HSE06 on r2SCAN geometries predicts that an O atom (bonded to 1 In and 2 Ga; 2.54 Å from the defect) at an O vacancy (charge +2; the missing O was bonded to 2 Ga and 1 Zn; nearest metals Zn at 2.8 Å, Ga at 3.0 Å, Ga at 3.1 Å, Ga at 3.1 Å and Zn at 3.1 Å) in reduced-density amorphous InGaZnO4 (ρ = 5.24 g cm⁻³) (remark: such values missed their lab check; a learned potential made the glass; includes a lasting rearrangement of the glass) has a ¹⁷O quadrupole coupling constant (C_Q) of 4.31 MHz.